First-principles data

Within PET-MAD-S 1.6 (machine-learned potential), the (11-20) surface plane of BrSbSr$_2$ (No. 166) (11.9 Å thick film) is found to have an E$_{surf}$ of 0.63 J/m2. The (100) surface plane of FeMoNiPt (No. 119) (3.6 Å thick film) was studied in MACE-MPA-0 (machine-learned potential), where its E$_{surf}$ equals 2.25 J/m2. Within MACE-MPA-0 (machine-learned potential), the (100) surface of LaRuCoB2 (I-4m2) (11.3 Å film) is found to have an E$_{surf}$ of 1.80 J/m2. The (100) surface plane of AgMnZn (No. 129) (6.9 Å thick film) was studied in LDA (remark: doubtful: it includes the strain energy of another functional's geometry), where its E$_{surf}$ equals 2.43 J/m2. The (10-10) surface plane of Ag$_2$CaIn (No. 194) (4.1 Å thick film) was studied in SOGGA (remark: doubtful: it includes the strain energy of another functional's geometry), where its E$_{surf}$ equals 1.07 J/m2. Within r²SCAN, the (100) surface of Sc2Au2Zn3 (C2/m) (8.8 Å film) is found to have an E$_{surf}$ of 1.38 J/m2. Within PBEsol, the (101) surface of Y3Ag2In (P4/mmm) (3.4 Å film) is found to have an E$_{surf}$ of 1.31 J/m2. The (001) surface plane of NTaV$_2$ (No. 12) (11.3 Å thick film) was studied in r²SCAN (remark: doubtful), where its E$_{surf}$ equals 3.47 J/m2. Within PBEsol, the (010) surface of RuCo5Al6 (Cmmm) (12.1 Å film) is found to have an E$_{surf}$ of 2.59 J/m2. The (010) surface of BiGaO3 (Pmc21) (5.9 Å film) was studied in MACE-MPA-0+D3(BJ) (machine-learned potential), where its E$_{surf}$ equals 1.03 J/m2. The (110) surface plane of AlIrMnNb (No. 216) (6.4 Å thick film) was studied in HISS (remark: doubtful: it includes the strain energy of another functional's geometry), where its E$_{surf}$ equals 1.67 J/m2. Within rev-vdW-DF2, the (100) surface plane of Ir$_2$Mg$_2$Si (No. 127) (12.2 Å thick film) (remark: doubtful: it includes the strain energy of another functional's geometry) is found to have an E$_{surf}$ of 1.96 J/m2. Within HISS, the (11-20) surface of Zr2Se (P63/mmc) (6.9 Å film) (remark: doubtful: it includes the strain energy of another functional's geometry) is found to have an E$_{surf}$ of 1.75 J/m2. The (100) surface plane of Mg$_4$Zr$_5$ (No. 139) (14.1 Å thick film) was studied in PET-OMat-S (machine-learned potential), where its E$_{surf}$ equals 1.32 J/m2. The (11-20) surface of Pb2SeTe (R3m) (6.5 Å film) was studied in r²SCAN, where its E$_{surf}$ equals 0.31 J/m2. Within PBEsol, the (10-10) surface of SrPt2CuSi2 (P-3m1) (7.2 Å film) is found to have an E$_{surf}$ of 1.73 J/m2.